SevenNet-l3i5 (machine-learned potential) predicts that Na2GaBO4 (I-4) has a compression modulus of 97 GPa. HSE06+D3(BJ) predicts that C26H12S8 (P-1) has a theoretical direct band gap of 2.087 eV. r²SCAN gives Rb3SiTe3 (C2/m) a lowest zone-center optical phonon frequency (negative if imaginary) of 37.99 cm^-1. PBEsol predicts that FeP (I4/mmm) has a density ρ of 5.835 g/cc, a mean nearest-neighbour distance of 2.302 Å, a lattice constant a of 3.276 Å, a cell parameter along the c axis of 4.605 Å and an average distance from the P site to its 6 nearest neighbors of 2.312 Å. In experiments on FeP (MnP type, Pnma), the density is 6.07 g/cm³ (298 K). PBEsol gives LuTaSe4 (P2/c) (under +3.6% shear between [001] and [010]) a direction-averaged hole mass mh (harmonic mean) of 0.309 m_e, a strain energy of 1.900 meV/atom and a shear component of the stress tensor of 0.757 GPa. BEEF-vdW gives LiNi2IO6 (R3) a maximum spin magnetic moment on a single atom of 1.500 μ_B. HSE06+D3(BJ) gives C6H18B3Cl6N3Ge3 (R3c) (fixed C6H18B3Cl6N3Si3 cell) a theoretical direct band gap of 6.181 eV. PBEsol gives TaMnIrRh (I-4m2) a compression modulus of 242 GPa.